zinc beryllium telluride ZnBeTe2 [Pmn2_1, #31] | r2SCAN+rVV10 | Ps: 54.4 μC cm⁻² | ferroelectric switching barrier (upper bound): 241 meV atom⁻¹ | polar well depth ΔE per atom (upper bound): 241 meV atom⁻¹ | upper limit on the intrinsic ferroelectric switching field Esw: 40.0 MV/cm | excess energy of the non-polar reference phase over the polar crystal: 241 meV atom⁻¹
Ni2InSbO6 [R3] | r2SCAN+U | Ps: 82.2 μC cm⁻² | ferroelectric switching barrier (upper bound): 209 meV atom⁻¹ | polar well depth ΔE per atom (upper bound): 67.7 meV atom⁻¹ | upper limit on the intrinsic ferroelectric switching field Esw: 120 MV/cm | excess energy of the non-polar reference phase over the polar crystal: 67.7 meV atom⁻¹
CaVO(AsO4) [P2_1, #4] | r2SCAN meta-GGA | Ps: 2.3 μC cm⁻² | ferroelectric switching barrier (upper bound): 1.6 meV atom⁻¹ | polar well depth ΔE per atom (upper bound): 1.6 meV atom⁻¹ | upper limit on the intrinsic ferroelectric switching field Esw: 22.3 MV/cm | excess energy of the non-polar reference phase over the polar crystal: 1.6 meV atom⁻¹
BiSnBS4 [P2_1, #4] | r2SCAN+rVV10 | Ps: 20.9 μC cm⁻² | ferroelectric switching barrier (upper bound): 15.2 meV atom⁻¹ | polar well depth ΔE per atom (upper bound): 15.2 meV atom⁻¹ | upper limit on the intrinsic ferroelectric switching field Esw: 7.9 MV/cm | excess energy of the non-polar reference phase over the polar crystal: 15.2 meV atom⁻¹